DFT results

| Crystal | System | Theory | Remark | Energy difference ΔE from the AbbA BccB stacking order [meV per unit cell] | Interlayer spacing d (between the facing atomic planes) [Å] |
|---|---|---|---|---|---|
| parallel bilayer of GaSe-type AlS midway between AbbA BccB and AbbA CaaC stacking | stacking listed bottom to top, anions in uppercase | rev-vdW-DF2 | not checked against measurements | 12.40 | 3.272 |